Calculated properties

(100) ScIrSi3 surface (I4mm, No. 107), 6.1 Å film / PW91 / work function φ 4.46 eV